First-principles data

| formula | space group | theory | result |
|---|---|---|---|
| TlInSiF6 | Fm-3m, cubic | hybrid DFT (HSE06) | calculated smallest direct band-gap energy E_g,dir 4.85 eV |
| Hf2Si3Bi2 | P21/m, monoclinic | r²SCAN+rVV10 | mass density 9.64 g cm⁻³; decomposition energy ΔE_d (compound minus competing phases) 104 meV/atom; cohesive energy of the solid 5.10 eV atom⁻¹; Fermi-level density of states 0.41 per eV per atom |
| Mn(O2)(OH)2·4H2O | C2/c, monoclinic | HSE06+D3 | magnetic moment 0.00 Bohr magnetons per atom |
| FeO(O2) | Imma | hybrid DFT (HSE06) | volume 10.2 Å3/atom |